DFT results

| Crystal | Symmetry | System | Functional | Result |
|---|---|---|---|---|
| C | Fd-3m | Ge_C–S_C complex, charge -1, spin 1/2, about Cs symmetry, nucleus: C with 4 C at 1.51 to 1.55 Å, 5.3 Å from the atom with the most spin, mean of 2 alike | DD-PBE0 on HSE06 geometries | ¹³C isotropic hyperfine parameter a_iso 19.0 MHz; dipolar part of the ¹³C hyperfine interaction, (A∥ − A_iso)/2 1.01 MHz; spin density integrated over the atom's Voronoi cell 0.011 electrons |
| 4H-SiC | - | Mg_Si–P_C complex, 4H polytype, charge +2, spin 3/2, on the quasi-cubic site of C and the quasi-cubic site of Si, about C3v symmetry, nucleus: C with 4 Si at 1.85 to 1.89 Å, 2.97 Å from the atom with the most spin, mean of 6 alike | HSE | ¹³C isotropic hyperfine parameter a_iso 1.20 MHz; dipolar part of the ¹³C hyperfine interaction, (A∥ − A_iso)/2 0.87 MHz; spin density integrated over the atom's Voronoi cell 0.020 electrons; PAW-sphere s spin population of the atom 0.001 electrons; site-projected net spin of p character (PAW sphere) 0.012 electrons |